Calculated properties

CrLi2F6 [P21/c, no. 14] | r2SCAN+U | Vzz(Li) 0.06 ×10²¹ V/m² | asymmetry parameter η of the Li EFG tensor 0.74 | magnitude of the Li quadrupole coupling constant 0.058 MHz | highest ν_NQR(Li) 0.031 MHz | Vzz(Cr) -11.4 ×10²¹ V/m² | asymmetry parameter η of the Cr EFG tensor 0.01